First-principles data

DFT (r2SCAN) predicts that interstitial Au in C (Fd-3m) (remark: the guest may have taken a host atom's site) has a distance from the Au atom to its nearest neighbour, C (charge +2) of 1.90 Å. one-shot HSE06 on r²SCAN+rVV10 orbitals and geometries predicts that an unsupported (011) nanosheet comprising 4 cationic layers of orthorhombic Pca21-HfO2 (polar axis: c, cell area: 37 Å², adsorbed H2O: 3 per face, H⁺ moved from positive to negative face: 1) (remark: not checked against measurements; some molecules are loosely bound and turn easily; sensitive to the arrangement of H; the k-mesh can miss a band edge) has an electron affinity (from the bulk band edge, polarization's positive face) of 1.10 eV and an electron affinity (from the bulk band edge, polarization's negative face) of 1.23 eV. RPBE//rev-vdW-DF2 gives the elementary step SiHCH3* + * → SiCH3* + H* on NiSi2(111) with Si termination (remark: not checked against measurements) a reaction energy (each species adsorbed separately) of -0.14 eV. ωB97M-V/SMD//B3LYP-D4 predicts that the aqueous cleavage of the Si-Si bond of Si(SiH3)(CH3)(OH)-SiH3 (a cluster model of silicon with carbon) by F⁻ (3 further explicit waters, etchant at 1 mol/L, associative path) (remark: this method missed its lab check) has a Gibbs energy of the reactant complex relative to the separated reactants (25 °C) of 22.5 kJ/mol, a Gibbs energy of the first transition state relative to the separated reactants (Si-F forms, 25 °C) of 54.0 kJ/mol, a Gibbs energy of the first intermediate relative to the separated reactants (adduct, 25 °C) of 48.1 kJ/mol, a Gibbs energy of the second transition state relative to the separated reactants (Si-Si breaks, 25 °C) of 58.1 kJ/mol, a Gibbs energy of the second intermediate relative to the separated reactants (with the bond broken and a new group on the center, 25 °C) of 39.0 kJ/mol and a Gibbs energy of the third transition state relative to the separated reactants (H transfer, 25 °C) of 42.4 kJ/mol. r²SCAN + a Boltzmann size-effect model predicts that Cu2Sb (P4/nmm) ((100) top surface, current along [010], single crystal with fully diffuse surfaces) (remark: not checked against measurements; its bulk resistivity comes from a calculation that missed its lab check) has a thin-film resistivity at 295 K (5 nm thick) of 19.9 μΩ cm, a thin-film resistivity at 295 K (10 nm thick) of 14.4 μΩ cm and a thin-film resistivity at 295 K (20 nm thick) of 11.4 μΩ cm. r²SCAN with semicore states gives a Zn atom (bonded to 4 O at 1.96 to 2.05 Å) in melt-quenched amorphous InGaZnO4 (quench rate 3 K/ps) (defect-free, melt-quenched sample 4) (remark: such values missed their lab check; a learned potential made the glass) a quadrupole coupling C_Q of ⁶⁷Zn of -22.2 MHz. r²SCAN+rVV10 gives the band of the N-C stretch of CH3 bonded to N (mixed with the C-C stretch of CH3 bonded to C; the 2nd highest in wavenumber of 3 such; one mode per cell) at the reacting site after the step N-H* + Hf(NEtMe)4 → N-Hf(NEtMe)3* + HNEtMe on AlN(10-10), with one NH2 on each top Al and one H on each top N (0.9 nm² cell) (remark: noisy force constants; the product may have lower forms) a harmonic wavenumber of 1046 cm-1. ωB97M-V/SMD//B3LYP-D4 with no outer waters predicts that [YF6]³⁻(aq) (octahedral, S = 0) has a Wiberg bond order from Y to F of 0.47.